wurtzite aluminium nitride [#186], Zr_Al-V_Al associate, net charge 0, S = 1 spin state, roughly Cs-symmetric; r2SCAN on HSE06 geometries; total aluminum spin population 0.01 electrons; total nitrogen spin population 1.99 electrons; total zirconium spin population 0.01 electrons